## ordered MoAs<sub>0.25</sub>P<sub>1.75</sub> in P3m1
SCAN results
remark: doubtful: it includes the strain energy of another functional's geometry
energy of mixing ΔE<sub>mix</sub> (reference states: MoAs<sub>2</sub> and MoP<sub>2</sub>, both in space group P-6m2): 8.743 meV/atom

## SrCdAsI in R-3m, +2% biaxial strain in the (0001) plane
HSE06+D3(BJ) results
calculated energy gap: 1.35 eV

## RbCsS in R-3m
DFT (PBEsol) results
remark: doubtful
direction-averaged hole mass m<sub>h</sub> (harmonic mean): 2.412 mₑ

## Hg<sub>4</sub>Br<sub>3</sub>Cl<sub>3</sub>I<sub>2</sub> in Fmm2
r²SCAN+D4 results
remark: doubtful: it includes the strain energy of another functional's geometry
ΔH<sub>f</sub>: -0.66 eV/atom

## cubic perovskite MoBaO<sub>3</sub> in Pm-3m, -1% uniaxial strain parallel to [111]
HSE06 hybrid DFT results
DOS near E<sub>F</sub> (about ±0.2 eV): 0.316 states/eV per atom
elastic strain energy: 0.906 meV/atom
stress along the uniaxial loading direction (positive for tension): -2.313 GPa

## Pb<sub>2</sub>In<sub>2</sub>KCs in P4mm
r2SCAN meta-GGA results
lowest zone-center optical phonon frequency (negative if imaginary): 25.21 cm-1

## MgAs<sub>2</sub> in I4<sub>1</sub>22, at 3 gigapascals
DFT-LDA results
calculated direct gap E<sub>g</sub>,dir: 0.732 eV

## ZnCdMgO<sub>3</sub> in P2<sub>1</sub>/m
DFT (PBEsol) results
remark: doubtful
static relative permittivity: 23.1

## ZrTi4C5 in I4/m, on the lattice of TaTi4C5
HSE06 hybrid DFT results
DOS near E<sub>F</sub> (about ±0.2 eV): 0.099 states/eV per atom

## Rb2TeF4Br2 in I4/mmm
vdW-DF3-opt2 results
remark: doubtful
m<sub>e</sub>*: 0.53 mₑ

## Pt2AgZn in P4/mmm, at 6 GPa
SOGGA results
DOS near E<sub>F</sub> (about ±0.2 eV): 0.321 states/eV per atom

## Zn<sub>2</sub>AuBa in R3m, at the lattice parameters of BaCuZn<sub>2</sub>
HISS results
DOS near E<sub>F</sub> (about ±0.2 eV): 0.397 states/eV per atom
Fermi-surface average of v<sub>F</sub>: 7.415 10⁵ m/s